When InLa$_2$Te [Pmmm] is calculated with r²SCAN+rVV10, the lightness (L*) is 67, the CIELAB a* (+ red, − green) is 2, the b* value is 8 and the C* is 9. When WTi [Pmmn] is calculated with DFT (r2SCAN), the lightness (L*) is 77, the CIELAB a* (+ red, − green) is 1, the b* value is 2 and the C* is 2. When Rh$_8$V [I4/mmm] is calculated with DFT (r2SCAN), the lightness (L*) is 91, the CIELAB a* (+ red, − green) is 0.00, the b* value is 1 and the C* is 1. When ZnCaSrSi$_3$ [Fmmm] is calculated with DFT (r2SCAN), the lightness (L*) is 63, the CIELAB a* (+ red, − green) is 2, the b* value is -17 and the C* is 17. When FeSmSi [P4/nmm] is calculated with DFT (r2SCAN), the lightness (L*) is 72, the CIELAB a* (+ red, − green) is 4, the b* value is 2 and the C* is 4. When Zn$_8$Pt$_3$Ba$_3$ [Immm] is calculated with DFT (r2SCAN), the lightness (L*) is 78, the CIELAB a* (+ red, − green) is 2, the b* value is 10 and the C* is 10. When Zn$_3$Cu$_2$Mg$_4$ [C2/m] is calculated with DFT (r2SCAN), the lightness (L*) is 88, the CIELAB a* (+ red, − green) is 0.00, the b* value is -2 and the C* is 2. When Mg3Ag8 [C2/m] is calculated with DFT (r2SCAN), the lightness (L*) is 94, the CIELAB a* (+ red, − green) is -1, the b* value is 23 and the C* is 23.